clean silicon (001) 2×1 surface under an equibiaxial in-plane strain of +1.5%, reaction SiH3CH3(g) → SiH2CH3* + H* (dissociative adsorption) at the two atoms of one dimer (bare Si and bare Si), 2.44 nm² surface cell by r2SCAN+rVV10 => Si-Si distance at the transition state (a bond that the reaction forms) 2.84 Å, H-Si distance at the transition state (a bond that the reaction forms) 1.60 Å, Si-H distance at the transition state (a bond that the reaction breaks) 1.73 Å, lower bound on the transition state's imaginary frequency 142 cm-1